At the r²SCAN+rVV10 level, Rb2PaTaSe6 in #164 (non-spin-polarized) shows a formation enthalpy of -1.31 eV/atom.
At the PBE level, Sc5Fe2Sb in #140 shows a formation enthalpy of -0.36 eV/atom.